| Crystal | Case | Method | Remark | pKa (25 °C) |
|---|---|---|---|---|
| acid dissociation [Ni(C₂O₄)(H₂O)₄] ⇌ [Ni(C₂O₄)(OH)(H₂O)₃]⁻ + H⁺ in water | ligand, in any protonation state: oxalate | PBE0-D3(BJ)/SMD//B3LYP-D4 with 12 explicit outer waters | the same calculation in ωB97M-V/SMD missed its lab check; the method's mean absolute error on like measurements is 2.2 log units | 7.4 |